| compound | symmetry | system | theory | remark | substitution energy [eV] |
|---|---|---|---|---|---|
| tetragonal Ni<sub>3</sub>CoSi<sub>8</sub> | #123 | Fe substitutional on Ni (site 2 of 2), 1 out of 12 | r2SCAN+rVV10 | doubtful: it includes the strain energy of another functional's geometry | -0.15 |